Calculated properties

At the DFT-r2SCAN level, Li₂CuBi intermetallic (Cmcm) shows a ΔEf of -0.3 eV per atom.

According to DFT-PBEsol, Hf2ZrS6 (Cm) has an atomic volume of 22 Å^3/atom.

At the PET-OMat-S+D3(BJ) (machine-learned potential) level, COSe (R3m) (lattice fixed to that of COS) shows a lowest zone-centre optic mode frequency (negative when imaginary) of 113.9 cm-1.

According to rVV10, CuSn3O4 (Pmm2) (remark: without LO-TO splitting) has a highest phonon wavenumber at q = 0 (without LO–TO splitting) of 502 cm-1.

At the DFT-r2SCAN level, the potassium sodium zinc selenide K₃NaZn₂Se₄ (Cm) shows a calculated bandgap energy of 2.6 eV.

According to PET-OMat-S (machine-learned potential), ScW (P4/nmm) (on the lattice of TiW) has a lowest zone-centre optic mode frequency (negative when imaginary) of 139.8 cm-1.

According to WC, HfTiAl₂ intermetallic (Cmmm) has a density of electronic states g(E) within roughly 0.4 eV on either side of the Fermi level of 0.823 states/eV per atom.

At the DFT-PBEsol level, Sc₃CPb (Pm3̄m) shows a mass density of 6.411 g/cc, an average nearest-neighbor distance of 2.442 angstrom, a lattice parameter along the a axis of 4.510 angstrom and a mean bond length between the C site and its 6 nearest neighbours of 2.255 angstrom. Experiment gives it a = 4.528 Å (cubic antiperovskite).

At the DFT-r2SCAN level, NbPt₂ intermetallic (Immm) (under +3% shear between [100] and [001]) (remark: without LO-TO splitting) shows a highest phonon wavenumber at q = 0 (without LO–TO splitting) of 194 cm-1.

According to SCAN, Ag₂MgGeSe₄ (I4̄2m) has a ΔEf of -0.5 eV per atom.

According to rev-vdW-DF2, Al₂In₂P₃As (Pmm2) (remark: doubtful: it includes the strain energy of another functional's geometry) has a ΔEf of -0.4 eV per atom.

According to DFT-PBEsol, Co4Si (I4/m) (-0.5% uniaxial strain along [001]) has a total magnetic moment per atom of 0.8 μ_B/atom.